compound & space group & case & theory & remark & result \\
\hline
AlCl adsorbed on the (110) facet of Al$_{3}$Ta with Al as the terminating layer & - & - & RPBE//rev-vdW-DF2 & the same calculation in rev-vdW-DF2 missed its lab check on binding energies; some starts fell apart, so it may be short-lived & adsorption Gibbs free energy ΔG$_{ads}$(T, p) at T = 200 °C and p = 10 Pa, harmonic approximation 0.02 eV; adsorption Gibbs free energy ΔG$_{ads}$(T, p) at T = 300 °C and p = 10 Pa, harmonic approximation 0.25 eV; adsorption Gibbs free energy ΔG$_{ads}$(T, p) at T = 400 °C and p = 10 Pa, harmonic approximation 0.48 eV \\
Ti(CH$_{3}$)Cl(ads) → TiCl(ads) + CH$_{3}$(ads) on mixed-terminated (N/Ti) TiN(100) & - & - & r²SCAN+rVV10//rev-vdW-DF2 & this method puts whole depositions too far uphill & reaction energy relative to isolated adsorbed species, without coadsorbate interactions 1.34 eV \\
gas-phase dissociative ionization e⁻ + Mo(iPrCp)H → MoH⁺ + iPrCp + 2 e⁻ & - & - & PBE0-D3(BJ)//ωB97X-D3(BJ) & not checked against measurements; a ground state's spin is unsure & 0 K thermochemical limit for the reaction 10.65 eV \\
an isolated pair of neutral Cl and Ba atoms & - & lowest electronic state found & scalar-relativistic r²SCAN & - & highest occupied molecular orbital energy at a separation of 0.6 Å -3.34 eV; highest occupied molecular orbital energy at a separation of 0.7 Å -3.50 eV; highest occupied molecular orbital energy at a separation of 0.8 Å -3.72 eV; highest occupied molecular orbital energy at a separation of 0.9 Å -3.52 eV; highest occupied molecular orbital energy at a separation of 1 Å -2.16 eV; highest occupied molecular orbital energy at a separation of 1.1 Å -2.11 eV \\
a free-standing (111) film of 5 cation layers cut from cubic (fluorite, Fm-3m) CeO2 & - & with 5 H2O taken up on each face per 51 Å² cell & r²SCAN+rVV10 & not checked against measurements; some molecules are loosely bound and turn easily; sensitive to the arrangement of H; the k-mesh can miss a band edge & VBM depth below the mean vacuum level of the two faces 6.20 eV; electron affinity averaged over both surfaces 4.10 eV; computed E$_{gap}$ (counting any surface states) 2.1 eV \\
gas-phase reaction e + RhCl2(NH2) → RhCl(NH2) + Cl⁺ + 2e & - & - & ωB97M-V//ωB97X-D3(BJ) & not checked against measurements; a ground state's spin is unsure & 0 K thermochemical limit for the reaction 15.63 eV \\
the gas-phase dissociative ionization e⁻ + SbF3 → SbF2 + F⁺ + 2 e⁻ & - & - & PBE0-D3(BJ)//ωB97X-D3(BJ) & not checked against measurements & 0 K thermochemical limit for the reaction 22.25 eV \\
0.25 ML O(hcp)/Ru(0001)-(2×2) & - & surface Ru atom (bonded to 9 Ru, and to F of the adsorbate; 1.2 Å below the adsorbate-free surface's top heavy atom; one of 2 alike) beside intact adsorbed MoF6, surface concentration Γ = 0.99 nm⁻² & r²SCAN on r²SCAN+rVV10 geometries & partly dissociated, with a bond stretched by over 18% & initial-state Bader charge of Ru (no core hole) 0.21 e; Bader charge of Ru with the core hole (hole charge included) -0.10 e \\
pristine α-Al$_{2}$O$_{3}$(0001) & - & C atom (bonded to 3 H and Si; C-Si 1.88 Å) of intact adsorbed SiMe2(NMe2)2, surface concentration Γ = 0.73 nm⁻² & HSE06 ΔSCF on r²SCAN+rVV10 geometries & not checked against measurements; at best metastable, as a reacted form is lower & C 1s binding energy shift relative to C bonded to 3 H and one Si in gas-phase SiMe2(NMe2)2 0.81 eV \\
am-SiO$_{2}$ with a surface OH concentration of 4.1 per nm² & - & N atom (in C6H20AlN3; bonded to 2 C and Al) of reacted Al(NMe2)3 (turned into C6H20AlN3 (with H2 from the slab, on O)), surface concentration Γ = 0.69 nm⁻² & r²SCAN on r²SCAN+rVV10 geometries & one small patch, and a learned potential made the glass; the surface is metastable, as it has a lower form; other products may be lower & initial-state Bader charge of N (no core hole) -1.52 e; Bader charge of N with the core hole (hole charge included) -1.30 e; screening electrons gained by the adsorbate with the core hole (Bader count, which overstates charge transfer) 0.07 \\
InGaZnO4 & P2/m & vacancy of In next to interstitial H, Ga and Zn ordered in rows, charge -2, on the In site with 6 O at 2.15 to 2.21 Å, atom: In with 6 O at 2.06 to 2.32 Å, 3.2 Å from the defect & HSE06 ΔSCF on r²SCAN geometries & such values missed their lab check, which had only other elements & In 3d core-level shift relative to the same site in the perfect crystal -0.99 eV; In 3d binding energy minus its site-averaged value in the defect-free lattice -1.01 eV \\
lanthanum-doped Al$_{0.75}$Sc$_{0.25}$N, hexagonal BN-like polymorph with planarity enforced, 8.33% cation-site doping & - & pinned to the wurtzite polymorph's (0001) surface mesh, biaxial in-plane strain of -1%, cation disorder from a single Al$_{32}$Sc$_{12}$La$_{4}$N$_{48}$ SQS & DFT-PBEsol & not checked against measurements & total energy relative to the wurtzite-structure film 356.3 meV per formula unit \\
LiBi & P4/mmm & r2SCAN-relaxed structure & DFT-HSE06 & - & ballistic conductance per unit area across the (001) plane 0.423 ×10¹⁵ S/m²; ballistic conductance per unit area across the (100) plane 0.756 ×10¹⁵ S/m²; ballistic conductance per unit area across the (110) plane 0.853 ×10¹⁵ S/m²; ballistic conductance per unit area across the (101) plane 0.698 ×10¹⁵ S/m²; ballistic conductance per unit area across the (111) plane 0.820 ×10¹⁵ S/m² \\
substitutional S on Sc sites at the Al$_{3}$Sc(111)/TiN(111) interface (N-terminated TiN) & - & 1 solute per 0.87 nm², 1:4 surface unit cell match, twist angle 0°, TiN strain -3.4% and -3.4% & DFT-PBEsol & the same calculation in r2SCAN missed its lab check; an idealized interface, with no sites tried inside the TiN; the conductor would break within itself first & Rice-Wang embrittlement energy per solute atom, signed negative for embrittlers and positive for cohesion enhancers, solute ending up on the Al$_{3}$Sc fracture surface -0.79 eV \\
the gas-phase reaction MgPhCl → MgCl + Ph & - & - & ωB97M-V//PBE0-D3(BJ) & not checked against measurements & BDE at 298 K 310.6 kJ mol⁻¹; Gibbs free energy change of the reaction at 298 K and 1 bar 264 kJ mol⁻¹; Gibbs free energy change of the reaction at 500 K and 1 bar 231 kJ mol⁻¹; Gibbs free energy change of the reaction at 700 K and 1 bar 198 kJ mol⁻¹ \\
the aqueous equilibrium [TaO(OH)4(H2O)]⁻ + C6H6O2 ⇌ [TaO(C6H4O2)(OH)2(H2O)]⁻ + 2 H2O & - & ligand, in any protonation state: catecholate & r²SCAN-D4/SMD//B3LYP-D4 with 12 explicit outer waters & not checked against measurements, and ωB97M-V/SMD's mean absolute error on binding constants is 1.8 log units & log_10 K (25 °C) 8.8 \\
ordered Ge$_{0.25}$Si$_{0.75}$ & P-4m2 & titanium at an interstitial site (Ti$_\text{i}$), chemically ordered alloy & DD-RSH-CAM & a lower state may be missing; a charge may not be stable; this method missed its lab check & highest stable charge state 2 e \\
coincidence interface of Rh(111) with bcc Ta(110) & - & commensurate 6:5 supercell, rotated 19.5°, with Ta strained -0.4%/-2.4% & DFT-PBEsol & not checked against measurements; an idealized interface & W$_{sep}$ for cleavage within the Rh, interfacial Rh layer left on the interface 3.85 J m-2 \\
amorphous phase of In-Ga-Zn-O with 1:3:2 cation stoichiometry & - & Ga atom (bonded to 4 O; to 5 O without the defect; 2.42 Å from the defect) at an O vacancy holding one H (charge -1; as H on metal; the missing O was bonded to 3 Ga and 1 Zn; nearest metals Ga at 2.0 Å, Ga at 2.2 Å, Ga at 2.4 Å, Zn at 2.4 Å and Ga at 3.0 Å) & DFT-r2SCAN & not checked against measurements; a learned potential made the glass; it may ionize in a larger cell; metals trap two of the electrons, and in HSE06 such forms are almost never as stable as charge +1; includes a lasting rearrangement of the glass; without the cell's charged background, about 0.2 eV higher per unit of positive charge; with the core hole its sign may differ & Ga 1s BE shift (initial state only) vs. mean Ga BE of the defect-free film 0.16 eV; ΔE$_{B}$(Ga 1s, initial state) with respect to the same site in the defect-free cell 0.15 eV \\
Ar–Cr pair (neutral atoms, isolated) & - & CM-frame energies, classical scattering off the repulsive wall of the lowest electronic state found & scalar-relativistic r²SCAN & not checked against measurements & diffusion cross-section Q⁽¹⁾ at E = 100 eV 3.30 Å²; diffusion cross-section Q⁽¹⁾ at E = 300 eV 1.88 Å²; diffusion cross-section Q⁽¹⁾ at E = 1000 eV 0.943 Å²; diffusion cross-section Q⁽¹⁾ at E = 3000 eV 0.435 Å² \\
gaseous AlMe(OH)2 & - & name: dihydroxo(methyl)aluminium & r²SCAN-D4//ωB97X-D3(BJ) & not checked against measurements; the ion is at best metastable & EA_adiab 0.05 eV; vertical photodetachment energy of the anion 0.79 eV \\
hafnium disilicide & Cmcm & silicon vacancy (VSi), 4c silicon site, first neighbor another silicon atom 2.39 Å away & DFT-r2SCAN & - & Ω$_{rel}$ (supercell size: 216 sites) -4.9 Å³; distance from the vacancy to the nearest Si atom 2.06 Å \\
CF$_{2}$CFCF⁺ formation from gas-phase CF$_{2}$CFCF$_{2}$ (e⁻ + CF$_{2}$CFCF$_{2}$ → CF$_{2}$CFCF⁺ + F + 2e⁻) & - & parent molecule: pentafluoroallyl radical & B2GP-PLYP-D3(BJ)//ωB97X-D3(BJ) & not checked against measurements & 0 K thermochemical limit for the reaction 13.26 eV \\
•Si≡O_3 centre near the polar-face 4H-SiC/SiO$_{2}$ interface & - & 4.6 Å into the amorphous SiO2 from interface 1, the Si face, (0001), of 4H-SiC against SiO2, total charge 0, reaction: Si-H + HF → Si-F + H2 & RPBE & one path at one site in one model; not checked against measurements & barrier for the forward reaction 1.57 eV; reverse barrier 2.47 eV; total-energy change from initial to final state -0.91 eV \\
amorphous Si$_{3}$N$_{4}$ with surface densities of 4.3 NH$_{2}$ and 4.3 NH per nm² & - & 1-hexyne adsorbed, lateral cell area 1.16 nm², under 10 Pa of gas & transition-state theory on optB88-vdW//r²SCAN+rVV10 & not checked against measurements; one patch of a glass that a learned potential made; the slab has a lower form & base-10 logarithm of the equilibrium fractional coverage of the intact adsorbate at 250 °C, without reactions -5.4 \\
gas-phase dissociative ionization e⁻ + ZnMe2(NMe3) → ZnMe(NMe3) + CH3⁺ + 2 e⁻ & - & - & B2GP-PLYP-D3(BJ)//ωB97X-D3(BJ) & not checked against measurements & 0 K thermochemical limit for the reaction 12.87 eV \\
Si$_{0.5}$Ge$_{0.5}$(100)(2×1) with one Cl per dimer atom & - & etch step (*Si)2(*SiCl)GeCl + Cl(g) → Ge-Cl-Si, with the radical bridging the two atoms whose bond has parted (Cl• breaking the Ge-Si dimer bond, from the Ge side), initial first coordination shell of one Ge: Cl at 2.16 Å and Si at 2.40, 2.41, 2.46 Å, in-plane cell area 1.22 nm² & RPBE//r²SCAN+rVV10 & not checked against measurements; one random arrangement of the alloy; without the halogen atom's spin-orbit coupling & binding energy of the reactant on the surface before reaction (negative if bound) -0.10 eV \\
e + WBr → W+ + Br- + e (ion-pair production, gas phase) & - & - & r²SCAN-D4//ωB97X-D3(BJ) & not checked against measurements; includes a large, rough spin-orbit shift & 0 K thermochemical limit for the reaction 8.23 eV \\
surface reaction Al(N(CH$_{3}$)$_{2}$)2Br(ads) → Al(N(CH$_{3}$)$_{2}$)2(ads) + Br(ads) on Al$_{3}$Sc(111) with mixed Al/Sc termination & - & - & optB88-vdW//rev-vdW-DF2 & this method puts whole depositions too far uphill & reaction energy relative to isolated adsorbed species, without coadsorbate interactions 0.01 eV \\
amorphous TiO$_{2}$ film surface with an areal OH density of 4.1/nm² & - & reaction O-H* + HfCp2Cl2 → O-Hf(C5H5)Cl2* + CpH (with further changes of bonds; HfCp2Cl2 = dichlorobis(cyclopentadienyl)hafnium), 1.46 nm² supercell & ωB97M-V//r²SCAN+rVV10 & r2SCAN+rVV10 missed its lab check on barriers; one patch of a glass that a learned potential made & energy barrier with respect to the adsorbed state 1.01 eV; transition-state level, with the zero of energy at the separated reactants -0.51 eV \\
fcc Ir(111) capped with an ordered single layer of H at one atom per primitive surface unit cell & - & single primitive cell in the surface plane, no lateral supercell & LAK + Boltzmann transport & the same calculation in r2SCAN missed its lab check; the layer's order was imposed; the layer has no moiré or disorder to scatter from & degree of diffuse electron scattering, 1 - p (0 when purely specular) 0.431; surface-scattering contribution to the resistivity–thickness product per surface, thick-film limit 2.55 μΩ cm nm \\
hexafluoroacetylacetone (enol) adsorbed on bare Rh(111) & - & coverage 1.01 per nm², intact & r²SCAN+rVV10 & - & net atoms-in-molecules (Bader) charge on the adsorbate -0.79 e; Δφ upon adsorption 0.16 eV \\